Computed values

LDA against the same mixture run on V2Au6AlC (P2/m), compare: mixture finished: energy in LDA above the mixture of its competing phases = 2 meV per atom
LDA against the same mixture run on SmLu₂Pd₂ (R3̄, #148), compare: mixture finished: energy in LDA above the mixture of its competing phases = 61 meV per atom
LDA against the same mixture run on IrB₃S₃ (Cm, #8), compare: mixture finished: energy in LDA above the mixture of its competing phases = 33 meV per atom
LDA against the same mixture run on Dy₅Pd₂Bi (I4/mcm, #140), compare: mixture finished: energy in LDA above the mixture of its competing phases = 6 meV per atom
LDA against the same mixture run on Os₄B₅ (P6₃/mmc, #194), compare: mixture finished: energy in LDA above the mixture of its competing phases = -7 meV per atom
LDA against the same mixture run on Ba3Nb8O13 (I4/mmm), compare: mixture finished: energy in LDA above the mixture of its competing phases = 36 meV per atom
LDA against the same mixture relaxed again run on NdNi₄In (F4̄3m, #216), compare: mixture finished: energy in LDA above the mixture of its competing phases = -9 meV per atom